AM05 gives Li2SnGeSe4 (I-42m) a ΔEf of -0.7 eV/atom.
LDA gives TiSnO4 (I-4m2) (remark: doubtful: it includes the strain energy of another functional's geometry) a ΔEf of -2.6 eV/atom.
HSE predicts that TiZrCN (P4mm) (remark: doubtful: it includes the strain energy of another functional's geometry) has a ΔEf of -1.4 eV/atom.
mBEEF predicts that Ta4RuFe3 (P4/mmm) (remark: doubtful: it includes the strain energy of another functional's geometry) has a ΔEf of -0.2 eV/atom.
LDA gives RhPt5 (P4/mmm) (remark: doubtful: it includes the strain energy of another functional's geometry) a ΔEf of 0.0 eV/atom.
LDA gives Ti4CrFe3 (P4/mmm) (remark: doubtful: it includes the strain energy of another functional's geometry) a ΔEf of -0.4 eV/atom.
MACE-MPA-0 (machine-learned potential) predicts that Pb3SnSSe3 (Cm) has a ΔEf of -0.5 eV/atom.
r2SCAN+D3(BJ) gives NaIrS2 (P-3m1) a ΔEf of -0.9 eV/atom.
TPSS predicts that Ti3NiRh2 (P4/mmm) (remark: doubtful: it includes the strain energy of another functional's geometry) has a ΔEf of -0.6 eV/atom.
GGA-PBEsol gives MnAlSn (P4/nmm) a ΔEf of -0.1 eV/atom.
SCAN+rVV10 gives AgCo4MnSe8 (F-43m) (remark: doubtful: it includes the strain energy of another functional's geometry) a ΔEf of -0.4 eV/atom.
r2SCAN+rVV10 gives Sc2MnFeIr2Al2 (P-4m2) (remark: doubtful) a ΔEf of -0.7 eV/atom.
r²SCAN gives MgV4Co5 (P4/mmm) a ΔEf of -0.1 eV/atom.
LDA gives Sr2ZnH6 (P-3m1) (remark: doubtful: it includes the strain energy of another functional's geometry) a ΔEf of -0.5 eV/atom.
r²SCAN gives YRu3AlSn (P6/mmm) a ΔEf of -0.3 eV/atom.
r²SCAN predicts that SnZrO3 (P4mm) has a ΔEf of -2.6 eV/atom.
GGA-PBEsol gives Ca2USb2O10 (C2/m) a ΔEf of -2.2 eV/atom.
RPA@r2SCAN gives Sc2AsSb (P4/mmm) a ΔEf of -1.2 eV/atom.
LDA predicts that C2Cl4N3As (Cmcm) has a ΔEf of -0.2 eV/atom.
LDA gives TaPt4Se10 (C2/m) (remark: doubtful: it includes the strain energy of another functional's geometry) a ΔEf of -0.4 eV/atom.
GGA-PBEsol gives CdCeCu2 (P63/mmc) a ΔEf of -0.1 eV/atom.
GGA-PBEsol gives Zn2SiTe4 (I-42m) a ΔEf of -0.2 eV/atom.
MACE-MPA-0 (machine-learned potential) predicts that copper(I) phosphate (Cu3PO4) (P-3m1) (remark: doubtful: it includes the strain energy of another functional's geometry) has a ΔEf of -1.2 eV/atom.
GGA-PBEsol predicts that Ti6CuTeSe (P-6) has a ΔEf of -0.5 eV/atom.